Simulation summary

With CCSD(T)//ωB97X-D3(BJ), we obtain for the dissociation of an isolated GeF₂I₂ molecule into GeF₂I and I⁻ upon capture of a free electron (remark: not checked against measurements) a thermochemical threshold at 0 K of -0.39 eV.
Calculations on the reaction SiHCl3(g) → SiHCl2* + Cl* (dissociative adsorption; the two halves go to the two atoms of one dimer) at whichever two nearby dimer atoms give the lowest path (bare Ge and bare Ge) on clean Ge(001)-2×1 with −3.0% in-plane biaxial strain (2.41 nm² simulation cell) with HSE06-D3(BJ)//r²SCAN+rVV10 (remark: r2SCAN+rVV10 missed its lab check on barriers) yield an energy barrier measured from the adsorbed state of 0.40 eV, a saddle-point energy relative to the separated reactants of -0.15 eV, a backward reaction barrier of 1.70 eV and an overall reaction barrier, maximum energy rise from any state to a subsequent state of 0.40 eV.
With r²SCAN+rVV10 in VASP, we obtain for benzaldehyde adsorbed on dried amorphous SiO2, with strained, exposed Si and 1.4 free OH per nm² (molecular adsorbate, areal density 0.69 nm⁻²) (remark: this method missed its lab check; one small patch, and a learned potential made the glass; the surface is metastable, as it has a lower form; at best metastable, as a reacted form is lower in r2SCAN+rVV10) an electronic adsorption energy ΔE_ads, exothermic negative of -1.51 eV.
With DFT-HSE06, we obtain for a Si dangling bond (backed by two Si and one O) near the interface of HfO2/SiO2 on Si(001) (0.5 Å into the Si from interface 4, the lower (001) face of Si against SiO2, total charge 0, reaction: Si-H + H2O → Si-OH + H2) (remark: one path at one site in one model; the products have a lower arrangement; not checked against measurements) an energy of the reaction end point, taking the isolated charge-neutral passivated site plus H₂O(g) as zero of -0.15 eV.
Calculations on a pair of neutral C and Fe atoms in vacuum (lowest-lying state found, classical elastic scattering, repulsive part of the interaction, vs. relative kinetic energy) with scalar-relativistic LDA (remark: not checked against measurements) yield a cross section for momentum transfer at an energy of 100 eV of 1.73 Å², a cross section for momentum transfer at an energy of 300 eV of 1.04 Å², a cross section for momentum transfer at an energy of 1000 eV of 0.487 Å² and a cross section for momentum transfer at an energy of 3000 eV of 0.200 Å².
Calculations on a free-standing (100) slab of polar orthorhombic (Pca21) Hf₀.₅Zr₀.₅O₂ with 6 cation layers (polarization along c, alternating Hf/Zr cation planes, biaxially strained by +3%, bare surfaces) with one-shot HSE06 on r²SCAN+rVV10 orbitals and geometries (remark: not checked against measurements) yield a ΔE_bulk of the parent crystal at the same strain vs. the strain-free m-phase (P21/c) of 153.6 meV per cation.
Calculations on wurtzite GaN with La on 33.3% of the cation sites ((0001) film at -1% biaxial strain, one quasi-random Ga32La16N48 cell, single domain) with r²SCAN+rVV10 (remark: not checked against measurements) yield a piezoelectric modulus e33 of 0.67 C m⁻², a piezoelectric modulus e31 of -1.03 C m⁻², a piezoelectric modulus e15 of -0.78 C m⁻² and an e31,f of -1.33 C m⁻².
Calculations on P6_3mc GaN with a substitutional Sn_Ga concentration of 9.2×10²⁰ cm⁻³ (2.08% of Ga sites) (non-SOC calculation, ordered array of neutral impurities, host at its undoped r2SCAN lattice constants) with TASK on r²SCAN geometries (remark: the same calculation in HSE06 missed its lab check) yield a theoretical change in Eg on adding as many electrons to the undoped host in jellium of -0.034 eV, an optical bandgap increase of the undoped host with as many excess electrons in a homogeneous neutralizing background of 1.285 eV, a m*_opt (undoped host + jellium, same electron concentration) of 0.405 m_e and an unscreened plasma frequency of the undoped host with the same number of electrons in a jellium background of 1.76 eV.
Calculations on dissociative electron attachment to gas-phase RhOI yielding RhO⁻ + I with CCSD(T)//ωB97X-D3(BJ) (remark: not checked against measurements; some of this molecule's thresholds have a large triples correction; spin-contaminated) yield a thermochemical threshold at 0 K of 0.76 eV.
With rev-vdW-DF2, we obtain for CO₂ adsorbed on CO-precovered Ru(0001) with 9.8 CO per nm² (periodic surface cell of 1.02 square nanometres) a largest O-C bond length inside the adsorbate of 1.18 Å.
Calculations on the etch step (*Si)2(*SiCl)SiCl + HCl(g) → (*Si)(*SiCl)SiCl2 + *SiH (HCl breaking the Si-Si back bond; biaxially strained by -2%) on Si(100)-(2×1), with one Cl on each dimer atom (1.14 nm² cell) with HSE06-D3(BJ)//r²SCAN+rVV10 (remark: its k-points omit Γ, so the gap may be too wide) yield a theoretical initial thin-slab band gap including surface states of 1.89 eV, an E_HOMO (slab, before reaction, vs. vacuum) of -6.31 eV, an E_LUMO − E_vac of the slab before reaction of -4.42 eV, a theoretical E_gap (thin slab, incl. surface states, TS) of 1.87 eV and a theoretical bandgap of the thin slab with surface states in the adsorbed-product configuration of 1.92 eV.
Calculations on a Zn atom (bonded to 5 O; 3.53 Å from the defect) at an O vacancy (charge 0; the missing O was bonded to 3 In; nearest metals In at 1.9 Å, In at 2.5 Å, In at 2.5 Å, In at 3.1 Å and In at 3.3 Å) in amorphous In-Zn-O with In:Zn = 5:1 with DFT-r2SCAN (remark: not checked against measurements; a learned potential made the glass; it may ionize in a larger cell; with the core hole its sign may differ) yield an initial-state chemical shift of the Zn 1s binding energy from its mean in the defect-free film of -0.07 eV and an initial-state Zn 1s core-level shift (CLS) from the same atom's binding energy in the pristine structure of 0.05 eV.
Calculations on an oxygen–lanthanum divacancy (V_{O}–V_{La}) in rhombohedral LAO (R3̄c, rhombohedral) (net charge -1 e) with DFT-r2SCAN yield a mean QTAIM charge q(O) of 2 atoms 3.5 Å from the centre of the defect of -1.55 e, a mean QTAIM charge q(O) of 2 atoms 3.6 Å from the centre of the defect of -1.55 e, a QTAIM charge of a single La atom 4.2 Å away from the defect centre of 2.14 e, a QTAIM charge of a single Al atom 4.3 Å away from the defect centre of 2.52 e and a QTAIM charge of a single La atom 6.6 Å away from the defect centre of 2.14 e.
Calculations on H at an interstitial site in amorphous In-Ga-Zn oxide (In:Ga:Zn = 3:1:2 at. ratio) (average over sites) with HSE06 (relaxed in HSE06) (remark: a learned potential made the glass; not checked against measurements; only 8 of 28 sites gave a value; in r2SCAN it would probably ionise first at some sites; a larger cell would probably lower r2SCAN's barrier at most sites) yield a minimum one-step migration barrier of H from a metal cation to a lattice oxygen, giving OH, in the -1 charge state of 1.26 eV.
With RPBE//rev-vdW-DF2, we obtain for H atom transfer from adsorbed CH₃NCH₂ to the Si-terminated TaSi₂(101̄2) surface, leaving CH₃NCH* (remark: not checked against measurements) a reaction energy at infinite separation of the adsorbed species of 0.23 eV.
Calculations on the reactant complex of the gas-phase reaction MoH2Cp2 + Si(OH)(OSiH3)3 → MoH(OSi(OSiH3)3)Cp2 + H2 (singlet; second reactant: a molecular model of a lone silanol; surface modeled: silica) with r²SCAN-D4//ωB97X-D3(BJ) (remark: not checked against measurements) yield a ΔH_298 with respect to the isolated reactants of -47.5 kJ mol⁻¹.
With DFT-HSE06, we obtain for oxygen vacancy (V_O) in amorphous indium zinc oxide with In:Zn = 1:3 (27 sampled electron trap sites, EF at the CBM) (remark: a learned potential made the glass; not checked against measurements) a proportion of sites with a stable charge of +2 of 81 % and a proportion of sites with a stable charge of 0 of 19 %.
With HSE06-D3(BJ)//r²SCAN+rVV10, we obtain for the reaction [C6H13S]* + Hf(NMe2)4 → NMe2* + [C6H13S]Hf(NMe2)3 (Hf(NMe2)4 = tetrakis(dimethylamido)hafnium) at a full inhibitor layer of hexanethiol (bound by HexSH + OH* → C6H13S* + H2O; 4.2 per nm²), less one molecule per cell, on non-crystalline HfO₂ with 6.7 surface OH groups per square nanometer (1.19 nm² periodic slab model) (remark: not checked against measurements; one patch of a glass that a learned potential made; the separated products may be too high) a reaction energy to the fully separated products, referenced to the separated reactants of 0.10 eV.
With rev-vdW-DF2, we obtain for a 2-atom iridium nucleus on the clean α-Al₂O₃(0001) surface (lowest-energy isomer identified, without surface reaction) (remark: the same calculation in r2SCAN+rVV10 missed its lab check; the flat form isn't level) an energy per atom to break the cluster up completely into isolated adatoms on the surface of 1.63 eV, an E_(N−1) + E1 − EN (adsorbed clusters and isolated adatom) of 3.26 eV, an E_f/atom, referenced to the bulk metal of 3.73 eV and a per-atom atomization energy of the supported cluster, to free atoms and the bare surface of 3.97 eV.
Calculations on Si–O bond cleavage in Si(OSiH₃)₂(OH)-OSiH₃ (SiO₂ cluster model) by two HF molecules in aqueous solution (explicit solvation by 3 extra waters, 1 molar etchant in preassociated form, associative channel) with PBE0-D3(BJ)/SMD//B3LYP-D4 (remark: this method missed its lab check) yield a largest free energy barrier at 25 °C measured from the reactants or any preceding minimum of 69.5 kJ mol⁻¹ and a log10 of the pseudo-first-order Eyring rate constant per bond in s⁻¹ at 25 °C and 1 mol/L preassociated etchant of 0.6.
With ωB97X-D3(BJ), we obtain for the transition state of the gas-phase ligand exchange Rh(cod)Cp + AlH3 → RhH(cod) + AlH2Cp (singlet path, step 1 of 2; cod: 1,5-cyclooctadiene) a magnitude of the imaginary vibrational frequency of 223 cm⁻¹, a Rh···Al separation in the additional bonding contact between the reactants of 2.97 Å, a Mayer bond order of the additional Rh–Al bond between the two reactants of 0.19 and a total Hirshfeld charge of the reactant 1 fragment of 0.28 e.
With rev-vdW-DF2, we obtain for Hf(NH₃)Br₃ adsorbed on the Hf/N-terminated HfN(100) surface (remark: the program warned about an electronic state) a shortest Hf-N distance (adsorbate Hf, surface N) of 2.17 Å, a shortest Hf-Hf bond length at the adsorbate/surface interface of 3.06 Å, a shortest Br-Hf distance (adsorbate Br, surface Hf) of 2.75 Å, a largest Hf-Br bond length inside the adsorbate of 2.76 Å, a length of the Hf–N bond in the adsorbed state of 2.35 Å and a largest N-H bond length inside the adsorbate of 1.03 Å.
With PW6B95-D3(BJ)//ωB97X-D3(BJ), we obtain for the gas-phase oxidative addition Ir(C2H4)Cp + Si2H6 → Ir(C2H4)(SiH3)2Cp (remark: the same calculation in ωB97M-V missed its lab check on transition metals' reaction enthalpies) an enthalpy of reaction at 298 K of -280.1 kJ mol⁻¹.
Calculations on HfCl4 adsorbed on a full inhibitor layer of C6H6 (bound by C6H6 → C6H5* + ½ H2; 2.7 per nm²), less one molecule per cell, on clean W(110) (1.48 nm² periodic slab model) with transition-state theory on optB88-vdW//r²SCAN+rVV10 (remark: not checked against measurements; with estimated vibrations) yield an activation energy for molecular desorption from the Arrhenius equation at 250 °C of 2.48 eV, a log10 of the rate coefficient for molecular desorption in s⁻¹ at 150 °C of -11.2, a log10 of the rate coefficient for molecular desorption in s⁻¹ at 250 °C of -5.5 and a log10 of the rate coefficient for molecular desorption in s⁻¹ at 350 °C of -1.7.